When a La4GaSb(100) slab in C2/c (t_film = 4.1 Å) is calculated with hybrid DFT (HSE06), the DOS within ~0.2 eV of E_F is 1.224 states/eV per atom.
We ran hybrid DFT (HSE06) on Sc4CS3 in I4/mmm and found that its formation enthalpy is -1.75 eV/atom.